Simulation summary

HISS gives hexagonal VIrGa (P-62m) a DOS near E$_F$ (about ±0.2 eV) of 0.275 states/eV per atom.
r2SCAN predicts that the (100) surface plane of tetragonal Np (neptunium) (P4/nmm) (film thickness 4.6 Å) has a mean NN distance of 2.369 angstrom, a z$_{max}$ − z$_{min}$ of the slab's atomic positions of 2.385 angstrom and a shortest interatomic distance of 2.369 angstrom.
PET-OMAD-S (machine-learned potential) predicts that tetragonal Ta$_8$W (I4/mmm) has a bulk modulus B of 183 GPa.
PBEsol gives the (110) surface plane of tetragonal TiVMoCo (P4mm) (film thickness 6.4 Å) a computed bandgap energy of 0.00 eV.
SCAN+rVV10 predicts that Ir incorporated on the Pt sublattice in tetragonal Ti$_2$Pt$_2$Pd (P4/mbm) (1 in every 12 substituted) (remark: doubtful: it includes the strain energy of another functional's geometry) has a substitution energy E$_{sub}$ of 0.32 eV.
HSE06 predicts that trigonal CsAgRuCl$_6$ (P312) (remark: doubtful: the cells may be in different spin or electronic states, so their differences needn't come from the stated change) has a maximum local spin moment of 1.468 μB.
TM gives the (11-20) surface plane of rhombohedral NaLuSe$_2$ (R-3m) (film thickness 10.0 Å) an E$_{vac}$ − E$_{VBM}$ of 4.78 eV.
PBEsol gives the (10-10) surface of Cd5ZnTe6 (P31m) (6.8 Å film) a computed lowest direct bandgap of 1.834 eV.
r2SCAN predicts that TiVC2 (P63/mmc) has a formation enthalpy of -0.77 eV atom⁻¹.
PBEsol+DMFT predicts that the (100) surface plane of orthorhombic Fe$_2$NiB (Pnma) (film thickness 7.9 Å) has a largest lasting magnetic moment of any d shell in the paramagnetic regime of 2.380 μB and a largest instantaneous d-shell moment m$_{inst}$ of 2.641 μB.
LDA gives LaIr2CoAl4 (R-3m) a DOS near E$_F$ (about ±0.4 eV) of 0.441 states/eV per atom.
r2SCAN gives cubic PtRh$_3$Al$_4$ (Im-3m) a formation enthalpy of -1.11 eV atom⁻¹.
r2SCAN gives a neutral La-on-Y antisite in Na2LaYSe4 (P2/m) (32-atom cell) a mean outward displacement of first-shell atoms from the defect site of 0.099 angstrom and a largest displacement of a host atom of 0.113 angstrom.
r2SCAN gives the (100) surface plane of tetragonal Hf$_4$CoBi$_2$ (I4/mcm) (film thickness 10.9 Å) a mean NN distance of 2.736 angstrom, a z$_{max}$ − z$_{min}$ of the slab's atomic positions of 9.529 angstrom and a shortest interatomic distance of 2.553 angstrom.
r2SCAN gives tetragonal Nb$_2$CrCo (P4/mmm) (remark: doubtful: a missing or small moment may come from starting with too little spin, or none) a DOS near E$_F$ (about ±0.4 eV) of 0.913 states/eV per atom, a shear modulus (VRH average) of 60.33 GPa, an aggregate Young's modulus Y (VRH) of 165.7 GPa, a second-order elastic constant C$_{11}$ of 343.6 GPa, a second-order elastic constant C$_{12}$ of 172.4 GPa and a second-order elastic constant C$_{13}$ of 143.8 GPa.
AM05 gives a neutral B vacancy (site 3 of 6) in B3N2As (P3m1) (48-atom cell, from the pure elements) (remark: doubtful: it includes the strain energy of another functional's geometry) a formation enthalpy of -3.04 eV.
HISS predicts that AcCN2F (P21/m) has a computed lowest direct bandgap of 5.466 eV and an orientationally averaged effective hole mass (harmonic average) of 0.951 mₑ.
PBEsol+DMFT predicts that Te incorporated on the Se sublattice in tetragonal RbCo$_2$Se$_2$ (I4/mmm) (1 in every 10 substituted) has a largest lasting magnetic moment of any d shell in the paramagnetic regime of 0.657 μB and a largest instantaneous d-shell moment m$_{inst}$ of 1.585 μB.
r²SCAN+SOC gives Re incorporated on the Rh sublattice in CsCl-type rhodium aluminide (1 in every 16 substituted) a DOS near E$_F$ (about ±0.4 eV) of 0.207 states/eV per atom.
r²SCAN+rVV10 predicts that the (10-10) surface plane of rhombohedral BaNi$_2$Si (R-3m) (film thickness 11.6 Å) has a surface energy σ of 1.49 J m⁻².
HISS predicts that the (001) surface of LaNi4In6 (I-42m) (4.7 Å film) (remark: doubtful: it includes the strain energy of another functional's geometry) has a surface energy σ of 1.24 J m⁻².
r2SCAN predicts that a neutral vanadium vacancy in cubic Nb$_2$VMo (F-43m) (32-site supercell, all Δμ = 0 relative to the elemental phases) has a formation enthalpy of 3.05 eV.
HSE06 predicts that BaSbH (P1) has a computed max. energy gap near E$_F$ of 1.014 eV and a computed occupied-unoccupied gap of 1.014 eV.
r²SCAN+SOC gives a neutral Sc antisite on the Mo site in orthorhombic ScMoB$_2$ (Amm2) (28-atom host supercell) a DOS near E$_F$ (about ±0.4 eV) of 0.373 states/eV per atom.